Computed values

Task: estimate the r²SCAN+rVV10 result for Hg2In2Cl3 in P-1, no. 2.
Answer: energy of formation -0.7 eV per atom

Task: estimate the r²SCAN+rVV10 result for CeScI4 in P2/m, no. 10.
Answer: sizes of spin moments (with spin-orbit coupling, Ce) 1.47 μB, sizes of spin moments (with spin-orbit coupling, Sc) 0.68 μB and net spin moment (with spin-orbit coupling) 2.92 μB per formula unit